| formula | space group | case | functional | remark | substitution energy [eV] |
|---|---|---|---|---|---|
| LaScP | I4/mmm | Y substituting for Sc, 1 in 10 | PBEsol | - | 0.38 |
| ordered Ga0.6Al0.4P0.4As0.6 | #5 | cadmium-for-gallium substitution (CdGa) (next to 3 As and 1 P), substituted fraction x = 1/9 | LDA | doubtful: it includes the strain energy of another functional's geometry | 1.46 |
| ScInN2 | Pmma | C substituting for N (next to 5 In and 1 Sc), 1 in 16 | SevenNet-0+D3(BJ) (machine-learned potential) | - | 1.78 |
| TiTaNb6 | Amm2 | Zr substituting for Nb (site 2 of 4), 1 in 24 | HSE06 | - | 0.54 |